Computed values

LAK on r2SCAN geometries run on amorphous InGaZnO4 generated with a cooling rate of 270 K/ps, O atom (bonded to 4 In at 2.13 to 2.35 Å), undefected host, quenched structure no. 6 (remark: such values missed their lab check; a learned potential made the glass) finished: ¹⁷O quadrupolar coupling constant C_Q = -2.05 MHz